First-principles data

crystal	space group	case	functional	remark	result
titanium-doped ZrO$_2$ in the polar Pca2_1 phase, Ti on 6.25% of cation sites	-	(111)-oriented film at -2% epitaxial strain, biaxial, one Zr$_{30}$Ti$_2$O$_{64}$ special quasirandom structure, uniform switching through the t-phase	DFT-PBEsol	the same calculation in r2SCAN+rVV10 missed its lab check; real films switch at far lower fields	E$_c$ (intrinsic, max. path slope, forward) 8.4 MV/cm; E$_c$,int from the path's maximum slope, backward direction 7.7 MV/cm
interstitial O in amorphous Ga2O3	-	at a site where it rests at charge 0 as a peroxide ion, with O bonded to Ga at 1.92 Å, Ga at 2.08 Å, and O bonded to Ga at 1.89 Å, Ga at 2.10 Å, Fermi level at the conduction band minimum, against ½O2	DD-PBE0	a learned potential made the glass; not checked against measurements, and a related check on crystals missed; a single hole may be bound too weakly; one site in one model	formation energy in charge state -1 -0.62 eV
gas-phase reaction SiCl3(CH2CH2CH3) + Si(O)(OSiH3)2 → SiCl(OSiH3)2(OSiCl2(CH2CH2CH3))	-	second reactant: a molecular model of a silanone, which is an Si=O; surface modeled: silica	ωB97M-V//ωB97X-D3(BJ)	not checked against measurements	H(products) − H(reactants) at 298 K -323.8 kJ mol⁻¹; ΔG$_{rxn}$ (100 °C, 1 bar) -251.3 kJ mol⁻¹; ΔG$_{rxn}$ (200 °C, 1 bar) -231.3 kJ mol⁻¹; ΔG$_{rxn}$ (300 °C, 1 bar) -211.4 kJ mol⁻¹; ΔG$_{rxn}$ (400 °C, 1 bar) -191.7 kJ mol⁻¹
amorphous InGaZnO4	-	O atom (bonded to 1 In and 2 Ga; 2.89 Å from the defect) at an O vacancy (charge 0; the missing O was bonded to 1 Ga and 3 Zn; nearest metals Zn at 1.7 Å, Zn at 1.8 Å, Ga at 1.8 Å, Zn at 2.6 Å and In at 3.4 Å)	DFT-r2SCAN	not checked against measurements; a learned potential made the glass; with the core hole its sign may differ	initial-state oxygen 1s core-electron binding energy minus its mean value in the film without defects -0.28 eV; initial-state O 1s core-level binding energy shift relative to the same atom in the defect-free structure 0.01 eV
cubic Sc2O3	Ia-3	interstitial H, charge +1, C1 symmetry, local vibrational mode: the 3rd highest of 3, a bend or wag of H across its bond to O	DFT-r2SCAN	-	fractional contribution of the defect's hydrogen atom to the kinetic energy of the mode 0.92; mode kinetic energy fraction on O at 1.00 Å from the defect's H 0.03; angular deviation from ⟨110⟩ of the motion of the hydrogen atom in the defect 3 degrees
lithium metaniobate	R3c	LiNbO$_3$-type crystal, [0001] compressive loading, cell otherwise free to relax	RPBE	-	σ$_{true}$ (compression positive) at compressive strain ε = 0.8% 1.41 GPa; σ$_{true}$ (compression positive) at compressive strain ε = 2% 3.50 GPa; σ$_{true}$ (compression positive) at compressive strain ε = 4% 7.14 GPa; σ$_{true}$ (compression positive) at compressive strain ε = 6% 10.9 GPa; σ$_{true}$ (compression positive) at compressive strain ε = 8% 14.6 GPa; σ$_{true}$ (compression positive) at compressive strain ε = 10% 18.5 GPa
aqueous-phase conversion of [NbOCl(OH)2(H2O)2] to [NbOCl2(OH)(H2O)2] with uptake of Cl⁻ and H⁺ and release of H2O	-	-	r2SCAN-D4/SMD//B3LYP-D4 with 12 explicit outer waters	not checked against measurements, and ωB97M-V/SMD's mean absolute error on binding constants is 1.8 log units	log K at 25 °C -2.3
Ir(NH$_2$)(g) + e⁻ → Ir(g) + NH$_2$⁻(g)	-	-	ωB97M-V//ωB97X-D3(BJ)	not checked against measurements	reaction threshold energy from thermochemistry at 0 K 2.44 eV
zinc blende gallium(III) antimonide	F-43m	Ga-site Mn	r2SCAN+rVV10	-	Bader charge on Mn for defect charge state q = 0 0.73 e; Bader charge on Mn for defect charge state q = -1 0.74 e
reaction Mo(Cp)* → Mo* + (Cp)* on Mo(110) precovered with 10.7 O per nm²	-	supercell area of 1.12 nm²	RPBE//rev-vdW-DF2	the layer rearranges into a higher form than its reference, and a lower one may exist; the layer has a lower arrangement that the search missed; the saddle has no imaginary mode on a rigid slab; DFT didn't follow the whole path	reverse reaction barrier with respect to separately adsorbed products 1.80 eV
beta-trisilicon tetranitride	-	Si-site Y, charge +1, spin 1, about Cs symmetry, nucleus: Y with 7 N at 2.20 to 2.91 Å, part of the defect, 4.05 Å from the atom with the most spin	DFT-HSE06	the isotropic part lacks core polarization	A$_{iso}$(⁸⁹Y) 0.25 MHz; anisotropic ⁸⁹Y hyperfine parameter b (A∥ = a + 2b) -0.08 MHz
amorphous SiO$_2$ slab terminated with OH at an areal density of 4.1 nm⁻²	-	etch step (*O)2Si(OH)2 + H2O(g) → (*O)Si(OH)3 + *OH (H2O breaking the Si-O back bond; once the site has reacted with 1 H2O), scission of the 1.63 Å bond at the Si with starting Si-O bonds of 1.61, 1.63, 1.63 and 1.63 Å, in-plane cell area 1.45 nm²	HSE06-D3(BJ)//r2SCAN+rVV10 with a CCSD(T) cluster correction	r2SCAN+rVV10 missed its lab check on barriers; one patch of a glass that a learned potential made; one site of one small amorphous model; the surface is metastable, as it has a lower form	ΔE‡ relative to the adsorbed reactants 1.82 eV; relative TS energy (separated reactants = 0) 1.11 eV; reverse barrier 1.25 eV
the reaction Mo(NH2)(Cp)* → Mo(NH2)* + (Cp)* on Mo/N-terminated β-Mo2N(001)	-	-	harmonic transition-state theory on r2SCAN+rVV10//rev-vdW-DF2	the same calculation in rev-vdW-DF2 missed its lab check on barriers; DFT didn't follow the whole path	log10 k$_{fwd}$ (s⁻¹) at 200 °C -3.2; log10 k$_{fwd}$ (s⁻¹) at 300 °C -0.3; log10 k$_{fwd}$ (s⁻¹) at 400 °C 1.7; log10(k$_{rev}$/s⁻¹) at 300 °C, per site at unit coverages 6.8
isolated slab with 8 metal-atom layers built from bulk ferroelectric Pca21 HfO$_2$ in the (101) orientation	-	polar axis along c, 1 H$_2$O adsorbed on each surface per 36 Å² cell	r2SCAN+rVV10	not checked against measurements; it may have no barrier to the lower form; sensitive to the arrangement of H; only metastable; the k-mesh can miss a band edge	IP of the P+ surface 4.87 eV; E$_{vac}$ − E$_{VBM}$ at the negative polar surface 7.14 eV; P+ surface electron affinity 1.57 eV; EA (negative polar face) 3.84 eV; theoretical bandgap (counting any surface states) 3.30 eV
amorphous indium gallium zinc oxide with an atomic ratio of In:Ga:Zn = 1:4:1	-	Ga atom (neighbours O at 1.90, 1.93, 1.93, 1.98 and 2.02 Å; nearest metal Ga at 2.97 Å; 3.43 Å from the defect) at interstitial H (charge 0; as H on metal; nearest metals Zn at 2.0 Å, Ga at 2.1 Å, Ga at 2.6 Å, Ga at 2.9 Å and Ga at 3.2 Å)	HSE06 on r2SCAN geometries	a learned potential made the glass; this method's Ga and In couplings were 30 to 70% too small in two measured radicals; the isotropic part lacks core polarization; this form is never the stable one in HSE06	⁶⁹Ga isotropic hyperfine coupling constant -13.8 MHz; smallest-magnitude ⁶⁹Ga A-tensor principal value -13.1 MHz; intermediate-magnitude ⁶⁹Ga A-tensor principal component -13.9 MHz; gallium-69 principal hyperfine parameter A of largest magnitude -14.3 MHz
zinc blende Ge$_{0.5}$Si$_{0.5}$	F-43m	Si-site Be, ordered structure, -2 charge state, defect concentration 1×10²⁰ cm⁻³, 300 K, RTA, electron-phonon scattering neglected	HSE06 (partly with r2SCAN force constants) + T-matrix and Boltzmann transport	the same calculation in r2SCAN missed its lab check on dopants that give free carriers; the change in the bonds probably reaches beyond the atoms calculated; the real, disordered material conducts heat much less well	phonon frequency at 50% cumulative lattice thermal conductivity 1.9 THz; mean free path below which phonons carry 50% of the heat 900 nm
gas-phase dissociation GaCl2(NMe2) → GaCl(NMe2) + Cl	-	-	r2SCAN-D4//ωB97X-D3(BJ)	not checked against measurements	BDE at 0 K 4.30 eV
gaseous AsMe2(NHMe)	-	name: dimethyl(methylamino)arsine	PBE0-D3(BJ)//ωB97X-D3(BJ)	not checked against measurements	VIE 8.38 eV; adiabatic IE 7.39 eV
Ir(CH$_2$CHCH$_2$)(CO)$_3$ + H → Ir(CO)$_3$ + CH$_3$CHCH$_2$ reaction with all species adsorbed on Ir(111)	-	-	harmonic transition-state theory on optB88-vdW//rev-vdW-DF2	the same calculation in rev-vdW-DF2 missed its lab check on barriers; the saddle is only one stage's, and another may be higher; a lower path, on which other bonds change too, may exist; the barrier may be far too high, as the path may not begin at the reactant's lowest pose; DFT didn't follow the whole path	log10(k$_{rev}$/s⁻¹) at 300 °C, per site at unit coverages -2.8
reaction Ru(chd)(CO)2* → Ru(CO)2* + chd* on Ru(10-15)	-	chd: 1,3-cyclohexadiene	optB88-vdW//rev-vdW-DF2	this method puts whole depositions too far uphill	reaction energy at infinite separation of the adsorbed species -0.24 eV
a 5-atom W cluster on Rh(111)	-	lowest form found, unreacted with the surface	r2SCAN+rVV10	this method missed its lab check; rests on an intact structure that is metastable against reacting with the surface; the slab's magnetism may be an artefact	cluster binding energy per atom vs. separated adatoms on the surface (positive = bound) 0.43 eV; single-atom removal energy, referenced to an isolated adatom on the surface 0.73 eV; formation energy per atom relative to the bulk metal 1.55 eV; E$_b$ = (E$_{slab}$ + n E$_{atom}$ − E$_{cluster}$/slab)/n 6.80 eV; energy cost of dividing into two surface-bound clusters with 3 and 2 atoms 1.49 eV
α-cobalt metal	-	Si–vacancy pair, most stable configuration on the diffusion path	RPBE	a rival form or path lies close; this method missed its lab check	algebraically smallest eigenvalue of P$_{ij}$, the elastic dipole tensor (positive if the crystal expands) -4.6 eV; median of the three elastic dipole tensor eigenvalues (positive when the crystal tends to expand) -4.5 eV; elastic dipole tensor, max. principal value (> 0 for expansion) -3.0 eV
clean (110)-oriented NiAl surface	-	surface Al atom (bonded to 6 Ni and 4 Al, and to O of the adsorbate; level with the adsorbate-free surface's top heavy atom) beside intact adsorbed hexafluoroacetylacetone (enol), areal coverage of 1.08 per square nanometer	RPBE ΔSCF on r2SCAN+rVV10 geometries	its lab check passed, but had no case like this	ΔBE(Al 2p3/2) vs. the substrate peak 0.41 eV
titanium disilicide	Fddd	(010)-oriented surface, outer planes as cut: Si/Si/Ti/Si at depths of 0.0/0.6/1.4/2.1 Å, axes: 4.8 × 8.3 × 8.5 Å	optB88-vdW//rev-vdW-DF2	not checked against measurements; in this method the crystal is unstable against its neighbouring phases	surface formation energy (at mid-range chemical potentials) 1.95 J/m^2
Si_2O≡Si dangling bond near the Si(001)/HfO$_2$ interface	-	0.6 Å from the bottom HfO$_2$/Si(001) interface (interface 2), on the Si side	DFT-HSE06	one site in one model; this method failed its lab check	0/-1 trap level above the valence band edge of amorphous HfO$_2$ 3.86 eV; E$_C$ − E$_t$ (0/-1, a-HfO$_2$) 1.69 eV
D023-ZrGa$_3$	-	r2SCAN-relaxed structure	DFT-HSE06	-	specific Sharvin conductance, (001) plane 0.288 ×10¹⁵ S/m²; specific Sharvin conductance, (100) plane 0.452 ×10¹⁵ S/m²; specific Sharvin conductance, (110) plane 0.457 ×10¹⁵ S/m²; specific Sharvin conductance, (101) plane 0.449 ×10¹⁵ S/m²; specific Sharvin conductance, (111) plane 0.454 ×10¹⁵ S/m²
the reaction NbI5(g) + Si2Cl6(g) + 11/2 H2(g) → NbSi2(s) + 6 HCl(g) + 5 HI(g)	-	-	CCSD(T) with measured sublimation enthalpies and rev-vdW-DF2's formation energy of the solid	-	enthalpy change of the reaction at 298 K 4.85 eV
InP(001)-(2×2), H-covered	-	reaction Mg(C5H5)2(g) + H* → MgC5H5* + C5H6(g) (exchange with a surface group; the molecule's C atom bonds to the surface group's H atom, and the rest of the molecule stays on the surface) at a surface P atom, 1 H/dimer, cell area 1.39 nm²	r2SCAN+rVV10	-	transition-state interatomic distance of the C–H bond made in the reaction 1.40 Å; length of the shortest of 5 scissile Mg–C bonds in the TS geometry 2.33 Å; TS bond length r(Mg–C), longest of 5 bonds broken in the reaction 3.30 Å; TS bond length of the P–H bond that is cleaved 1.72 Å; lower bound on the imaginary mode frequency at the first-order saddle point 801 1/cm
amorphous indium gallium zinc oxide with an atomic ratio of In:Ga:Zn = 10:1:1	-	In atom (bonded to 5 O; 3.27 Å from the defect) at interstitial H (charge -1; as H on metal; nearest metals In at 2.0 Å, In at 2.0 Å, In at 2.5 Å, In at 3.0 Å and Zn at 3.1 Å)	DFT-r2SCAN	such values missed their lab check, which had only other elements; a learned potential made the glass; usually not the lowest form at this charge; the sign means little, as η is near 1	C_Q (e²qQ/h) of ¹¹⁵In 207 MHz; quadrupole asymmetry parameter η 0.94
bare Pt(111)	-	ordered monolayer of the thiol C8H18S (R-SH → RS* + ½ H2, R = octyl), 5 molecules per nm², 1 per cell	optB88-vdW on rev-vdW-DF2 geometries	this kind of calculation missed its lab check; such changes were mostly too negative; noisy by about 0.05 eV	work function change upon coating -2.31 eV
elemental silicon	Fd-3m	As_Si at the (111) intrinsic stacking fault, defect charge +1, its bulk site taken as zero	HSE06 on r2SCAN geometries (VASP)	not checked against measurements; may be wrong, to judge by measurements	site energy ΔE in a hexagonal (ABA) stacking environment, 0.4 Å from the central plane of the planar defect 0.004 eV; site energy ΔE in a hexagonal (ABA) stacking environment, 2.8 Å from the central plane of the planar defect -0.003 eV
tungsten monocarbide	P-6m2	freestanding 0.43 nm thick membrane with (0001) surface orientation, made, 3 atomic layers thick, W-terminated top and bottom, current in the [1-100] direction at 300 K	RPBE on rescaled r2SCAN geometries	not checked against measurements; very sensitive to the Fermi level	ballistic conductance divided by width (G$_b$/W) 2.95 G₀/nm; area-specific ballistic conductance G$_{bal}$/A 0.532 ×10¹⁵ S/m²; Sharvin conductance per unit area relative to the bulk value 1.94; σ/σ$_{bulk}$ in the constant relaxation time approximation with τ = τ$_{bulk}$ 2.24